Within r2SCAN, a Ga atom (bonded to 4 O at 1.84 to 1.93 Å) (the lower in coupling of 2 such) in non-crystalline InGaZnO4 formed by cooling at 3 kelvin per picosecond (quenched, defect-free, sample ID 4) (remark: such values missed their lab check; a learned potential made the glass) is found to have a gallium-71 quadrupolar coupling C_Q of -15.9 MHz and an EFG asymmetry parameter η of 0.74.
Within PBE0-D3(BJ), the gas-phase reaction [In(OtBu)]2 → 2 In(OtBu) (remark: not checked against measurements) is found to have a dissociation enthalpy at 298 K of 141.2 kJ/mol and a ΔS_rxn at 298 K and 1 bar of 204 J/(mol K).
the reaction HF + Si(OH)3(CH2NH2) → CH3(NH2) + SiF(OH)3 in aqueous solution (non-ionized species at 1 mol·L⁻¹ in pure water, solvent not modeled explicitly) was studied in DLPNO-CCSD(T)/CBS//B3LYP-D4 plus ωB97M-V/SMD solvation (remark: checked against only a few measurements; the continuum hydrates HF too weakly), where its free-energy change ΔG from reactants to products at 25 °C equals -154.6 kJ/mol.
Within r2SCAN, polar Pca2₁ HfO2 with cation-site fractions of 12.5% La and 6.25% Mo (zero stress, single Hf26La4Mo2O64 SQS, lowest-energy unconstrained switching path found, 32 f.u. reversed) (remark: not checked against measurements; the path passes a structure below both polar states) is found to have a polarization switching barrier of 16.2 meV per formula unit.
aqueous-phase Si–N bond cleavage by H2O in the silicon nitride model cluster Si(NH2)3-N(SiH3)2 (associative mechanism, in pure water, 3 extra water molecules treated explicitly) was studied in PBE0-D3(BJ)/SMD//B3LYP-D4 (remark: this method missed its lab check; the change with temperature is unreliable; probably overstates the barrier, as another protonated group would leave first; ωB97M-V's Si-N barriers are far below those from measured etch rates), where its log10 of the Eyring rate constant per bond (s⁻¹) in pure water at 80 °C equals -1.0 and its log10 of the Eyring rate constant per bond (s⁻¹) in pure water at 160 °C equals 0.8.
Scandium on a ruthenium site at a coherent twin boundary (CTB) on (111) in Ru [No. 225] was studied in r2SCAN (remark: not checked against measurements; the reference site may not be converged), where its E_seg at the site nearest the fault plane, negative for binding equals 0.217 eV and its segregation energy at the lowest-energy site near the fault (negative = bound) equals -0.122 eV.
Within HSE06-D3(BJ)//r2SCAN+rVV10, the ligand transfer O* + SiF4 → O-SiF3* + F*, which hands F to a top In atom (originally bonded to 5 O) on bare (111) facet of bixbyite-structured In2O3 (cell area 1.78 nm²) (remark: not checked against measurements) is found to have an adsorption energy before reaction (negative if bound) of -1.30 eV.
A B interstitial defect (B_i) in diamond (C) (charge state -1, free-carrier scattering neglected, defect concentration 1 × 10²⁰ cm⁻³, T = 300 K, RTA) was studied in r2SCAN + T-matrix and Boltzmann transport (remark: this method missed its lab check on dopants that give free carriers), where its ν at 50% cumulative κ_L equals 5.9 THz and its phonon mean free path ℓ at which the normalised accumulated κ is 50% equals 1700 nm.